* antipolar orthorhombic (Pbca) Hf0.5Zr0.5O2 with La on 6.25% of the cation sites and compensating vacancies on 1.56% of the O sites, clamped to the polar phase's (001) plane at +1% biaxial strain, in its own lowest orientation, one quasi-random Hf15Zr15La2O63 cell: HSE06 on r2SCAN+rVV10 geometries (remark: not checked against measurements) ΔE vs. polar Pca21 film -3.9 meV per formula unit
* reaction Cu(CH3CH(CH2)CH3)* + H* → Cu* + CH3CH(CH3)CH3* on Al-terminated θ-CuAl2(001): harmonic transition-state theory on rev-vdW-DF2 (remark: this method missed its lab check on barriers; the surface itself rearranges) log10(k_rev/s⁻¹) at 300 °C, per site at unit coverages 3.5
* CH3CH(ads) → CH3C(ads) + H(ads) on the Cu(111) surface: harmonic transition-state theory on RPBE//rev-vdW-DF2 log10(k_f/s⁻¹) at 200 °C 5.6, log10(k_f/s⁻¹) at 300 °C 6.9, log10(k_f/s⁻¹) at 400 °C 7.8, log10(k_rev/s⁻¹) at 300 °C, per site at unit coverages 7.6
* gas-phase OH⁺ formation via e⁻ + WF3(OH) → WF3 + OH⁺ + 2e⁻: PBE0-D3(BJ)//ωB97X-D3(BJ) (remark: not checked against measurements; a ground state's spin is unsure) 0 K thermochemical limit for the reaction 17.32 eV
* IGZO [R3m], Fe at the Zn position (Fe_{Zn}), ordered model, q = +2, spin moment 4 μ_B, without phonon-carrier scattering, n_def = 1×10²⁰ cm⁻³: PBEsol (partly with r2SCAN force constants) + T-matrix and Boltzmann transport (remark: the same calculation in r2SCAN missed its lab check on dopants that give free carriers; leaves out scattering by the defect's spin or reorientation; the real, disordered material conducts heat much less well) mean phonon-defect scattering rate at 0.5 THz (mass perturbation only) 0.00012 ns⁻¹, mean phonon-defect scattering rate at 1 THz (mass perturbation only) 0.0020 ns⁻¹, mean phonon-defect scattering rate at 1.5 THz (mass perturbation only) 0.011 ns⁻¹, mean phonon-defect scattering rate at 2 THz (mass perturbation only) 0.051 ns⁻¹, mean phonon-defect scattering rate at 3 THz (mass perturbation only) 0.88 ns⁻¹, mean phonon-defect scattering rate at 4 THz (mass perturbation only) 2.8 ns⁻¹
* amorphous SiO2 with 4.1 OH per nm², reaction O-H* + Ru(C6H6)(chd) → O-Ru(C6H6)(chd·H)* (Ru(C6H6)(chd) = (benzene)(1,3-cyclohexadiene)ruthenium) at a full inhibitor layer of bis(dimethylamino)dimethylsilane (bound by SiMe2(NMe2)2 + H* → SiC4H12N* + C2H7N; 2.1 per nm²), less one molecule per cell,, 1.45 nm² cell, gas at 10 Pa: transition-state theory on HSE06-D3(BJ)//r2SCAN+rVV10 (remark: not checked against measurements; from a constrained structure, not a true saddle; one patch of a glass that a learned potential made; the reference layer relaxed to a lower form; the slab has a lower form; with estimated vibrations) Arrhenius E_a of the reaction from the adsorbed state at 250 °C 2.00 eV, log10 of the rate constant from the adsorbed state in s⁻¹ at 250 °C -6.8, log10(k_rev/s⁻¹) at 250 °C 0.7, log10 of forward reaction events per site per second at 250 °C, disregarding the reverse reaction -12.9
* gaseous SiH2(NHtBu)2, name: bis(tert-butylamino)silane (BTBAS): ωB97M-V//ωB97X-D3(BJ) energy change of the cation on relaxation from the neutral geometry -0.42 eV
* Sn–O bond cleavage in Sn(OH)2F-OSn(OH)3 (a cluster model of SnO2) by F⁻ in aqueous solution, 3 extra explicit H2O, [etchant] = 1 M, incoming ligand coordinates to the metal first: ωB97M-V/C-PCM//B3LYP-D4 (remark: this method missed its lab check; includes the metal's uptake of water; the metal may hold too few waters; forms with a further bridge, which can be much lower, were left out) relative Gibbs energy of the pre-reactive complex (25 °C, separated reactants as zero) -120.2 kJ mol⁻¹, free energy of the Sn–F bond-forming transition state TS1 relative to the isolated reactants at 25 °C -104.4 kJ mol⁻¹, Gibbs energy with respect to the infinitely separated reactants of the intermediate with the bond intact and a new group other than water coordinated to the metal at 25 °C -168.5 kJ mol⁻¹, free energy of the second transition state (Sn–O bond breaking) relative to the isolated reactants at 25 °C -116.4 kJ mol⁻¹, Gibbs free energy of the product complex relative to the separated reactants at 25 °C -129.3 kJ mol⁻¹
* diamond cubic Si [Fd-3m], Zn on Si's site next to interstitial F, charge +1, C1 symmetry, atom: the defect's F, with 1 Si and 1 Zn as neighbours: r²SCAN (remark: a nearby empty level may soften the modes too much) Einstein wavenumber ν̃_E in the stiffest direction with the remaining atoms held fixed 630 1/cm, Einstein-oscillator wavenumber ν̃_E for one atom vibrating along its second-stiffest axis in an otherwise rigid lattice 125 1/cm, ν̃_E (softest axis, all other atoms fixed) 100 1/cm
* gaseous InMe2(PH3), name: dimethyl(phosphine)indium: binary-encounter-Bethe (BEB) theory on Hartree-Fock orbitals with an ωB97M-V threshold (remark: not checked against measurements) peak value of the total electron ionisation cross-section Q_ion 15.6 Å², incident electron energy at maximum ionization cross section 66 eV
* bare RuAl(110) surface, C atom (in C2H6Al; bonded to 3 H and Al, and to Ru of the surface) of reacted AlMe2Cl (split into C2H6Al (on Ru) and Cl (on Al and Ru)), adsorbed at a surface density of 1.00 × 10¹⁴ per cm²: RPBE ΔSCF on r2SCAN+rVV10 geometries (remark: its lab check passed, but had no case like this; other products may be lower) Fermi-referenced C 1s XPS binding energy calibrated to a single measured peak 283.61 eV
* HfCl4 on rutile TiO2(110) with a fluorinated surface of 5.2 terminal and 5.2 bridging F per nm², associative (non-dissociative) adsorption at 0.87 nm⁻²: ωB97M-V//r2SCAN+rVV10 (remark: not checked against measurements; depends on the slab's thickness; the surface is metastable, as it has a lower form) adsorption energy (negative if bound) -0.70 eV
* Ca/Ta co-substituted wurtzite GaN with cation-site fractions of 8.33% Ca and 4.17% Ta, zero external stress, random alloy modelled by one Ga42Ca4Ta2N48 SQS, no domain walls: HSE06 (remark: not checked against measurements) piezoelectric tensor component e33 0.96 C m⁻², piezoelectric tensor component e31 -0.40 C m⁻², piezoelectric tensor component e15 -0.28 C m⁻², e31,f -0.73 C m⁻²
* Zn-substituted Pbca ZrO2 (antipolar orthorhombic), Zn/(all cations) = 3.12%, compensating O vacancy site fraction = 1.56%, zero pressure, one Zr31ZnO63 SQS: HSE06 on r2SCAN+rVV10 geometries (remark: not checked against measurements) offset of the highest occupied level from that of the polar Pca2_1 phase, aligned at the anions -0.11 eV, ΔE_CBM vs polar Pca21 phase (anion alignment) -0.04 eV
* solid-state Ru(C5H5)2, crystalline molecular solid, Pnma symmetry, primitive-cell Z = 4: rev-vdW-DF2 (remark: this method missed its lab check on differences between like compounds; melting and decomposition are ignored; this method overstates metal-organics' vapor pressures, on average over tenfold; this functional's sublimation energies depend on the pseudopotentials) log10 of the 25 °C saturation vapor pressure in Pa -0.2, log10 of the 75 °C saturation vapor pressure in Pa 1.9, log10 of the 125 °C saturation vapor pressure in Pa 3.5, temperature for a sublimation pressure of 1 Torr 354 K
* isolated slab with 8 metal-atom layers built from bulk P21/c ZrO2 in the (110) orientation, per face and per 39 Å² cell: 3 O exchanged, each for 2 F: r2SCAN+rVV10 (remark: not checked against measurements) ⟨d(F–cation)⟩ for surface F bound to 1 cation 1.88 angstrom, mean Bader charge on surface fluorine atoms coordinated to 1 cation -0.65 e, average metal–fluorine bond distance for surface F bonded to 2 cations 2.17 angstrom, Bader partial charge averaged over surface fluorine atoms bridging 2 cations -0.76 e, average metal–oxygen bond distance for surface O bonded to 3 cations 2.09 angstrom, Bader partial charge averaged over surface oxygen atoms bridging 3 cations -1.28 e
* the gas-phase dissociation TiF(NH3) → Ti(NH3) + F: PBE0-D3(BJ)//ωB97X-D3(BJ) (remark: not checked against measurements; a ground state's spin is unsure) dissociation energy at 0 K 6.24 eV
* splitting of surface-bound Mo(NH3)Cl3 into surface-bound Mo(NH2)Cl3 and one hydrogen adatom on the (001) face of beta-Mo2N terminated by molybdenum and nitrogen: harmonic transition-state theory on RPBE//rev-vdW-DF2 log10(k_f/s⁻¹) at 200 °C 2.5, log10(k_f/s⁻¹) at 300 °C 4.2, log10(k_f/s⁻¹) at 400 °C 5.3, log10(k_rev/s⁻¹) at 300 °C, per site at unit coverages -1.0
* clean W(110), bis(cyclopentadienyl)dimethylhafnium adsorbed on a full inhibitor layer of trimethoxy(propyl)silane (bound by Si(nPr)(OMe)3 → SiC5H13O2* + CH2O* + ½ H2; 2.0 per nm²), less one molecule per cell,, 1.48 nm² slab cell, gas phase at 10 Pa: transition-state theory on optB88-vdW//r2SCAN+rVV10 (remark: not checked against measurements; the reference layer relaxed to a lower form; with estimated vibrations) log10 of the equilibrium fractional coverage by the intact molecule at 250 °C, ignoring reactions -0.2
* aqueous oxidation of the Si-Si bond of SiH(OH)-SiH2 in the ring SiH(OH)(SiH2)3 (a cluster model of amorphous silicon) by peracetic acid, stepwise oxidation mechanism, 3 additional explicit waters, etchant concentration 1 mol/L: ωB97M-V/SMD//B3LYP-D4 (remark: this method missed its lab check) relative Gibbs energy of the pre-reactive complex (25 °C, separated reactants as zero) 18.8 kJ mol⁻¹, G(adduct intermediate) − G(separated reactants) at 25 °C 61.0 kJ mol⁻¹, G(TS2) − G(separated reactants) at 25 °C (TS2: Si–O formation, Si–Si and O–O cleavage) 72.1 kJ mol⁻¹, Gibbs free energy of the product complex relative to the separated reactants at 25 °C -538.0 kJ mol⁻¹
* pair of neutral Sc and Zn atoms in vacuum, lowest state found, V(r)/(Z_1Z_2e²/4πε_0r): scalar-relativistic r2SCAN (remark: not checked against measurements) screening function φ(1.8 Å) 0.000712, screening function φ(2 Å) 0.000320, screening function φ(2.2 Å) 9.49e-05, screening function φ(2.4 Å) -2.06e-05, screening function φ(2.6 Å) -6.51e-05
* pristine C54 TiSi2(001), C atom (bonded to H, 2 C and Mg; one of 6 alike) of intact adsorbed MgCp2, adsorbed at a surface density of 0.64 × 10¹⁴ per cm²: r2SCAN on r2SCAN+rVV10 geometries (remark: the thin slab distorts; the surface is metastable, as it has a lower form; partly dissociated, with a bond stretched by over 18%; a charge-transfer final state, so the main line may lie higher) C Bader charge (core-hole state, incl. hole charge) -1.28 e, core-hole-induced increase in the adsorbate's Bader electron count (overestimates CT) 0.48
* fragmentation of an isolated CH2SiH3 molecule into SiH3⁻ and CH2 upon electron attachment, parent molecule: silylmethyl radical: r2SCAN-D4//ωB97X-D3(BJ) (remark: not checked against measurements) 0 K thermochemical limit for the reaction 2.69 eV
* acac/Ru(0001), 1.02 nm² cell, acac: acetylacetonate: r2SCAN+rVV10//rev-vdW-DF2 (remark: not checked against measurements; a forced packing, past saturation) ΔE_f per adsorbate at θ = 5.9 nm⁻² (ref. CH4(g), H2O(g), H2(g)) 5.84 eV